Calculated properties

* a-SiO2 surface at a coverage of 4.1 F nm⁻², etch step (*O)3SiF + HF(g) → (*O)2SiF2 + *OH (HF breaking the Si-O back bond), cleavage of the 1.64 Å bond of the Si initially coordinated by F at 1.56 Å and O at 1.61, 1.62 and 1.64 Å, cell area 1.45 nm²: transition-state theory on HSE06-D3(BJ)//r2SCAN+rVV10 (remark: r2SCAN+rVV10 missed its lab check on barriers; one patch of a glass that a learned potential made; one site of one small amorphous model; the surface is metastable, as it has a lower form) log10 of the rate of crossing the barrier in s⁻¹ (from the gas at 1 Torr, per free site, 25 °C) -14.5, log10 of the rate of crossing the barrier in s⁻¹ (from the gas at 1 Torr, per free site, 250 °C) -7.3, log10 of the rate of crossing the barrier in s⁻¹ (from the gas at 1 Torr, per free site, 600 °C) -3.3, log10 of the rate constant of crossing the barrier in s⁻¹ (from the adsorbed state, 25 °C) -8.9, log10 of the rate constant of crossing the barrier in s⁻¹ (from the adsorbed state, 250 °C) -0.1
* P-doped InSb (F-43m, 4.5×10²⁰ cm⁻³, 3.12% of Sb sites substituted), neutral dopant repeated periodically, cell clamped at the dopant-free r2SCAN+rVV10 lattice, SO coupling ignored: r²SCAN (remark: the same calculation in HSE06 missed its lab check) calculated change in the band gap on doping (between the host-like band edges) -0.068 eV
* the transition state of the gas-phase ligand exchange BHCl2 + SiH4 → BH2Cl + SiH3Cl, singlet path: ωB97X-D3(BJ) Si-Cl distance (forming bond) 2.36 Å, Si-Cl Mayer bond order (forming bond) 0.57
* amorphous indium-gallium oxide (2:1 In:Ga), O atom (neighbours Ga at 1.93 Å (which has 6 O), Ga at 2.02 Å (5 O), In at 2.22 Å (6 O), In at 2.23 Å (6 O); 3.0 Å from the defect) at an O vacancy (charge +2; the missing O was bonded to 2 In and 1 Ga; nearest metals Ga at 2.0 Å, In at 2.2 Å, In at 2.6 Å, In at 3.0 Å and Ga at 3.4 Å), convolved with a 1 eV broadening function, energies calibrated on the observed peak of ZnO: r2SCAN with half a core hole (remark: not checked against measurements; a learned potential made the glass) peak cross-section of the O K-edge absorption (1st of 3 peaks) 0.79 Mb, peak cross-section of the O K-edge absorption (2nd of 3 peaks) 0.73 Mb, peak cross-section of the O K-edge absorption (3rd of 3 peaks) 1.44 Mb
* gaseous Pd(allyl), name: (allyl)palladium: G0W0@ωB97X-D3(BJ)//ωB97X-D3(BJ) (remark: not checked against measurements) binding energy of occupied level 1 (counted from the highest, with levels of like energy grouped) 6.3 eV, binding energy of occupied level 2 (counted from the highest, with levels of like energy grouped) 8.2 eV, binding energy of occupied level 3 (counted from the highest, with levels of like energy grouped) 8.5 eV, binding energy of occupied level 4 (counted from the highest, with levels of like energy grouped) 8.7 eV, binding energy of occupied level 5 (counted from the highest, with levels of like energy grouped) 8.9 eV, binding energy of occupied level 6 (counted from the highest, with levels of like energy grouped) 9.0 eV
* gas-phase metathesis of Sn(CH3)4 with SiH3N(CH3)2 to form Sn(N(CH3)2)(CH3)3 and SiH3CH3: transition-state theory with Eckart tunneling on r2SCAN-D4//ωB97X-D3(BJ) (remark: not checked against measurements) log10 of the rate constant in cm³ molecule⁻¹ s⁻¹ (100 °C, high-pressure limit) -38.8, log10 of the rate constant in cm³ molecule⁻¹ s⁻¹ (200 °C, high-pressure limit) -34.0, log10 of the rate constant in cm³ molecule⁻¹ s⁻¹ (300 °C, high-pressure limit) -30.9, log10 of the rate constant in cm³ molecule⁻¹ s⁻¹ (400 °C, high-pressure limit) -28.6
* arsenic-vacancy–fluorine complex near the interface of Al2O3-capped cation-terminated In0.5Ga0.5As(001), distance into In0.5Ga0.5As from interface 1: 2.0 Å (upper cation-terminated (001) face of In0.5Ga0.5As, Al2O3 overlayer): HSE (remark: one site in one model; includes a wider rearrangement of the stack; its depth differs with its charge; not checked against measurements) binding energy (positive if bound) relative to a free F atom (charge +1 before and after) 3.99 eV
* hydroxylated monoclinic HfO2 (001) facet with 7.6 μ-OH groups per nm², surface Hf atom (bonded to 6 O, and to F of the adsorbate; 1.1 Å below the adsorbate-free surface's top heavy atom) beside intact adsorbed HF, surface coverage 0.95 nm⁻²: r2SCAN+rVV10 (remark: at best metastable, as a reacted form is lower) shortest bond length Hf-O 1.98 Å, longest bond length Hf-O 2.25 Å, bond length Hf-F (to the adsorbate) 2.42 Å
* zinc-blende GaAs (F-43m), B on Ga's site next to Ga on As's site, charge -1, spin 1/2, about Cs symmetry, nucleus: As with 4 Ga at 2.45 to 2.46 Å, 4.1 Å from the atom with the most spin, mean of 2 alike: HSE (remark: the isotropic part lacks core polarization; in a test radical the isotropic part was over 25% off the all-electron value) isotropic ⁷⁵As hyperfine coupling a 13.2 MHz, axial ⁷⁵As hyperfine coupling b (A∥ = a + 2b) 6.92 MHz
* In-Ga-Zn oxide (amorphous, 3:2:1 metal atomic ratio), O atom (bonded to 2 Ga and 2 Zn; to 2 Ga and 1 Zn without the defect; 3.69 Å from the defect) at an O vacancy (charge +2; the missing O was bonded to 1 In and 2 Ga; nearest metals In at 2.3 Å, Ga at 2.3 Å, Ga at 2.4 Å, In at 2.9 Å and In at 3.4 Å): r²SCAN (remark: not checked against measurements; a learned potential made the glass; includes a lasting rearrangement of the glass; without the cell's charged background, about 0.2 eV higher per unit of positive charge; with the core hole its sign may differ) initial-state O 1s binding-energy shift (relative to its element's mean in the defect-free film) 0.82 eV, initial-state O 1s binding-energy shift (relative to the same atom without the defect) 0.77 eV
* MoP (No. 187), Os diffusing by the vacancy mechanism, substituting for Mo, as a complex with a vacant Mo site: r²SCAN (remark: a structure wasn't relaxed in its final electronic state) Bader charge of Os (at the transition state) -0.03 e, magnetic moment of Os (at the transition state) 0.02 μB, relaxation volume (at the transition state) 1.8 Å³, shortest Os-P distance (at the transition state) 2.44 Å, shortest Os-Mo distance (at the transition state) 3.14 Å
* amorphous gallium-zinc oxide (5:1 Ga:Zn), O atom (bonded to 3 Ga; 3.23 Å from the defect) at an O vacancy holding one H (charge -1; as H on metal; the missing O was bonded to 2 Ga and 2 Zn; nearest metals Zn at 1.6 Å, Ga at 1.8 Å, Ga at 2.1 Å, Zn at 2.2 Å and Ga at 3.2 Å): r²SCAN (remark: such values missed their lab check; a learned potential made the glass; metals trap two of the electrons; the sign means little, as η is near 1) quadrupole coupling C_Q of ¹⁷O -3.77 MHz, field-gradient asymmetry η 0.97